When a neutral Sn-on-Ta antisite defect (SnTa) (site 1 of 2) in SnTa3 (P4/mmm, #123) (32-atom simulation cell) is calculated with r2SCAN, the density of electronic states g(E) within roughly 0.4 eV on either side of the Fermi level is 0.612 states/eV per atom.

When Sr3CaCu2Sb2 (P-4m2) is calculated with LDA, the E_form is -0.55 eV atom⁻¹.